Calculated properties

compound  symmetry  system  theory  remark  result
monoclinic RbK₂NaBr₄  P2/m  +3% biaxial strain in the (001) plane, other dimensions held  optPBE-vdW  -  strain energy per atom 5.924 meV/atom; ⟨σ∥⟩ (tension positive) 0.930 GPa
orthorhombic Sn₂CN₄  Aea2  +1.2% uniaxial strain along [001]  r²SCAN  -  strain energy per atom 0.740 meV/atom; σ_uniaxial (tensile > 0) 1.035 GPa
WO3  Pm-3m  +1.2% biaxial strain in the (111) plane  GGA-PBEsol  -  strain energy per atom 3.487 meV/atom; ⟨σ∥⟩ (tension positive) 3.562 GPa
rhombohedral Sc₃S₂  R-3m  +6.75% shear strain between [11-20] and [0001]  PET-OMat-S (machine-learned potential)  -  strain energy per atom 14.07 meV/atom; σ_shear 3.322 GPa
monoclinic ordered Cd₀.₂₅Hg₀.₇₅O  Pm  +2% biaxial strain in the (010) plane, other dimensions held  LDA  -  strain energy per atom 7.775 meV/atom; ⟨σ∥⟩ (tension positive) 3.885 GPa
tetragonal potassium azide  -  -1% uniaxial strain along [100]  r2SCAN+D3(BJ)  -  strain energy per atom 0.330 meV/atom; σ_uniaxial (tensile > 0) -0.456 GPa
LiNbO2  P63/mmc  +2% uniaxial strain along [11-20]  r²SCAN  -  strain energy per atom 4.557 meV/atom; σ_uniaxial (tensile > 0) 7.920 GPa
rocksalt tin(II) telluride  -  +2% biaxial strain in the (111) plane  PBEsol+SOC  -  strain energy per atom 5.070 meV/atom; ⟨σ∥⟩ (tension positive) 1.288 GPa
cubic WSe₃ (tungsten triselenide)  Pm-3m  +0.8% biaxial strain in the (001) plane  r2SCAN+SOC  doubtful  strain energy per atom 1.729 meV/atom
hexagonal ordered Sn₀.₅Ge₀.₅  P6₃mc  +0.5% uniaxial strain along [0001]  GFN1-xTB (tight binding)  -  strain energy per atom 0.225 meV/atom; σ_uniaxial (tensile > 0) 0.439 GPa
rhombohedral GaS (gallium(II) sulfide)  R-3m  +1.5% shear strain between [11-20] and [0001]  LDA  -  strain energy per atom 0.189 meV/atom; σ_shear 0.183 GPa
rhombohedral ordered Si₀.₂₅Ge₀.₇₅  R3m  +3% biaxial strain in the (0001) plane, other dimensions held  rev-vdW-DF2  -  strain energy per atom 19.93 meV/atom; ⟨σ∥⟩ (tension positive) 4.242 GPa